DFT results

* tetragonal (P42/nmc) ZrO2 with Ba on 3.12% of the cation sites and Nb on 6.25% of the cation sites, stress-free, one quasi-random Zr29Nb2BaO64 cell: r2SCAN+rVV10 (remark: not checked against measurements; the tetragonal cell is distorted, and is tetragonal only on average; the cell is held, and may deform if free) mean optical permittivity 5.14